Computed values

crystal & symmetry & system & method & cubic forces at classical thermal displacements percent of harmonic & four phonon percent of heat carrying phonons scattering & tunnelling percent of conductivity \\
\hline
BaMgVF6 & P-31c & at 300 K & r2SCAN+U & 22 & 11 & 19 \\
CaLa$_{4}$O$_{13}$Si$_{3}$ & P6$_{3}$ & at 600 K & DFT (r2SCAN) & 20 & 24 & 53 \\
GeNi$_{4}$Si$_{3}$ & P2$_{1}$/m & at 300 K & DFT (r2SCAN) & 18 & 3 & 4 \\
Ba$_{3}$MnO$_{9}$Sb$_{2}$ & C2/c & at 300 K & r2SCAN+U & 17 & 20 & 26 \\